First-principles data

| crystal | system | method | remark | Hirshfeld charge on the Mg atom [e] | Hirshfeld charge on the cyclopentadienyl ligand [e] | Hirshfeld charge on the isopropyl ligand [e] | Hirshfeld spin population on the Mg atom | Hirshfeld spin population on the cyclopentadienyl ligand | Hirshfeld spin population on the isopropyl ligand |
|---|---|---|---|---|---|---|---|---|---|
| gaseous MgCp(iPr)⁻ | doublet, anion of: (cyclopentadienyl)(isopropyl)magnesium | ωB97X-D3(BJ) | the ion is at best metastable | 0.07 | -0.56 | -0.51 | 0.69 | 0.17 | 0.14 |